Calculated properties

[PBE] orthorhombic indium(III) antimonide (InSb) [Imm2]: electronic DOS in a window of about ±0.2 eV centered on the Fermi energy = 0.397 states/eV per atom, Fermi velocity averaged over the Fermi surface = 12.29 10⁵ m/s
[PBEsol] Ge3Si3N8 [P-6], neutral Si vacancy, 28-atom cell: average outward displacement of the defect's nearest neighbors = 0.104 Å, maximum displacement of a host atom from its unrelaxed position = 0.204 Å
[LDA] orthorhombic ZrHfCo4Si2Ge2 [Amm2]: heat of formation = -0.7 eV atom⁻¹
[PBE+D3(BJ)] monoclinic TaHfSe4 [P2/m], two-dimensional crystal, 2 layers: energy of cleavage = 0.6 J/m²